Calculations on the reaction [C2H6N]* + Ru(EtCp)2 → EtCp* + [C2H6N]Ru(EtCp) (Ru(EtCp)2 = bis(ethylcyclopentadienyl)ruthenium) at a full inhibitor layer of (dimethylamino)trimethylsilane (bound by SiMe3(NMe2) → SiC3H9* + C2H6N*; 0.7 per nm²) on amorphous SiO2 after drying, with exposed, strained Si and a free OH coverage of 1.4 per nm² (A = 1.45 nm², P = 10 Pa) with transition-state theory on rev-vdW-DF2//r2SCAN+rVV10 (remark: not checked against measurements; a higher saddle may lie on the way; from a constrained structure, not a true saddle; one patch of a glass that a learned potential made; the slab has a lower form; with estimated vibrations) yield a log10[k(250 °C)/s⁻¹] for the adsorbed precursor state reacting of -30.5.